First-principles data

ZnO in P63mc, Cu on Zn's site at the threading edge (a-type) dislocation, Burgers vector 1/3⟨11-20⟩, line along [0001], glide plane (1-100), core structure: 8 ring, one defect per 10.4 Å of line by r2SCAN meta-GGA → shortest interatomic distance from Cu in the bulk crystal (charge state 0) 1.89 Å, net charge on the copper atom from Löwdin population analysis, for the bulk defect with total charge 0 1.22 e, m$_{Hirshfeld}$(Cu) in the bulk, q = 0 0.70 Bohr magnetons, bulk defect relaxation volume (q = 0) -0.3 Å3
alpha-aluminium oxide in R$\bar{3}$c, Si–Cl defect pair (Si$_{\mathrm{Al}}$–Cl$_{\mathrm{O}}$), in its lowest form at each charge by DD-r²SCAN (remark: the supercell may bias an open shell's anisotropy; not checked against measurements) → strain derivative of the defect formation energy, dE_f/dε, for biaxial tension in the (001) plane, q = -1, E$_F$ at the VBM -771 meV/%, strain sensitivity of the defect formation energy under [100] uniaxial tensile stress, signed minimum over orientations (q = -1, Fermi level at VBM) -335 meV/%, formation energy change per unit tensile strain under [100] uniaxial stress, highest value over orientations, q = -1, E$_F$ at the valence band maximum -214 meV/%
P21/c monoclinic ZrO$_2$ with cation-site Y (6.25%) and anion-site H (3.12%), stress-free, one quasi-random Zr30Y2O62H2 cell by HSE06 on r²SCAN+rVV10 geometries (remark: not checked against measurements) → ΔE$_{HOMO}$ relative to the polar Pca2_1 phase, aligned at the anions -0.03 eV, CBO with respect to the polar Pca21 phase, aligned at the anions -0.13 eV
amorphous gallium zinc oxide with an atomic Ga:Zn ratio of 5:1, H atom (neighbours Ga at 1.57 Å (which has 3 O); nearest O at 2.26 and 2.42 Å) at an O vacancy with one H 2.5 Å away (charge 0; as H on metal; the missing O was bonded to 2 Ga and 1 Zn; the metals nearest to the vacant site are Ga at 1.7 Å, Ga at 1.8 Å, Zn at 2.4 Å, Ga at 2.9 Å and Ga at 3.1 Å) by LAK on r²SCAN geometries (remark: a learned potential made the glass; this form is never the stable one in HSE06) → spin-up minus spin-down s-electron count in the atomic PAW sphere 0.001 electrons